| Crystal | Symmetry | Functional | Energy of formation [eV/atom] |
|---|---|---|---|
| YPt2Al | P63/mmc | PBEsol | -1.17 |